Calculated properties

Q: What does DFT-HSE06 give for the C-Si pair (C_Al–Si_Al) in sapphire (aluminum(III) oxide) (+1 charge state, S = 1/2, symmetry close to C3)?
A: The integrated spin density summed over all Al sites is 0.05 electrons, the integrated spin density summed over all C sites is 0.68 electrons, the integrated spin density summed over all O sites is 0.27 electrons and the integrated spin density summed over all Si sites is 0.00 electrons.

Task: estimate the DD-PBE0 on HSE06 geometries result for Al on Zr's site next to Ta on Hf's site in HfZrO4 (Pc) (polar orthorhombic phase, Hf and Zr in alternate (001) planes, charge +1, spin 1/2, about C1 symmetry) (remark: a lower, rearranged state exists).
Answer: integrated spin density summed over all Al sites -0.01 electrons, integrated spin density summed over all Hf sites -0.01 electrons, integrated spin density summed over all O sites 1.03 electrons, integrated spin density summed over all Ta sites 0.00 electrons and integrated spin density summed over all Zr sites -0.01 electrons

Task: estimate the DD-PBE0 on HSE06 geometries result for the Be-Ge pair (Be_Al–Ge_Al) in 2H-aluminium nitride (spin-1/2 center with charge -1, near-Cs symmetry) (remark: this charge is never the stable one).
Answer: integrated spin density summed over all Al sites 0.18 electrons, integrated spin density summed over all Be sites 0.01 electrons, integrated spin density summed over all Ge sites 0.27 electrons and integrated spin density summed over all N sites 0.54 electrons

Task: estimate the r²SCAN on HSE06 geometries result for the Al-F pair (Al_Zr–F_O) in monoclinic zirconium(IV) oxide (net charge +1, electron spin 1/2, host O site with 3 bonds to Zr averaging 2.09 Å, symmetry close to C1) (remark: a lower, rearranged state exists).
Answer: integrated spin density summed over all Al sites 0.00 electrons, integrated spin density summed over all F sites 0.00 electrons, integrated spin density summed over all O sites 1.03 electrons and integrated spin density summed over all Zr sites -0.03 electrons

Task: estimate the DD-PBE0 on HSE06 geometries result for the Al-Al pair (Al_Sn–Al_Sn) in tetragonal rutile tin(IV) oxide (charge state 0, total spin 1, approximate point group C1).
Answer: integrated spin density summed over all Al sites -0.02 electrons, integrated spin density summed over all O sites 2.04 electrons and integrated spin density summed over all Sn sites -0.02 electrons

Q: What does DFT-HSE06 give for the Al-Ta pair (Al_Hf–Ta_Hf) in m-hafnium(IV) oxide (+1 charge state, S = 1/2, symmetry close to C1) (remark: a lower, rearranged state exists)?
A: The integrated spin density summed over all Al sites is -0.01 electrons, the integrated spin density summed over all Hf sites is -0.02 electrons, the integrated spin density summed over all O sites is 1.03 electrons and the integrated spin density summed over all Ta sites is 0.00 electrons.

Task: estimate the DD-PBE0 on HSE06 geometries result for the Al-Li pair (Al_Ga–Li_Ga) in wurtzite gallium mononitride (charge state 0, total spin 1, approximate point group C1).
Answer: integrated spin density summed over all Al sites 0.00 electrons, integrated spin density summed over all Ga sites -0.03 electrons, integrated spin density summed over all Li sites 0.05 electrons and integrated spin density summed over all N sites 1.98 electrons